DFT results

Formula & Space group & measured & Functional & Remark & Enthalpy of formation [eV per atom] \\
\hline
Hf$_{2}$RuPd & P4/mmm, tetragonal & - & r²SCAN & - & -0.71 \\
LiBa$_{2}$SbO & P4/mmm, tetragonal & - & DFT-LDA & doubtful: it includes the strain energy of another functional's geometry & -1.64 \\
Ba$_{2}$GaSi & Amm2, orthorhombic & - & vdW-DF2 & - & -0.43 \\
Zn$_{2}$MoWS$_{8}$ & P2, monoclinic & - & rVV10 & - & -0.52 \\
rutile SnO2 & P42/mnm & formation enthalpy -577.6 kJ/mol (298 K) & SevenNet-l3i5 (machine-learned potential) & - & -1.64 \\
Pt$_{4}$Al$_{3}$Sn$_{5}$ & P-43m, cubic & - & TPSS & doubtful: it includes the strain energy of another functional's geometry & -0.58 \\
In$_{3}$Al$_{2}$AsSb$_{4}$ & R3m, rhombohedral & - & r²SCAN & - & -0.28 \\
MgMnSn & P4/nmm & - & AM05 & - & 0.01 \\
Y$_{2}$ZrC$_{3}$ & I4/mmm, tetragonal & - & TPSS & doubtful: it includes the strain energy of another functional's geometry & -0.44 \\
MoVW$_{2}$ & F-43m, cubic & - & DFT-LDA & - & -0.10 \\
TaNbRh$_{2}$In & Cmcm, orthorhombic & - & HSE & - & -0.57 \\
Ge$_{5}$S$_{2}$Se$_{2}$Te & R3m, rhombohedral & - & HSE & - & -0.13 \\
ScHf$_{2}$Rh$_{3}$ & P4/mmm, tetragonal & - & HSE & - & -1.09 \\
Nb$_{2}$AuB$_{2}$ & Cmmm, orthorhombic & - & r²SCAN & - & -0.59 \\
TiNiCoAl & F-43m, cubic & - & SCAN & doubtful: a missing or small moment may come from starting with too little spin, or none & -0.65 \\
CoCuGa$_{2}$ & I-4m2, tetragonal & - & r²SCAN & - & -0.07 \\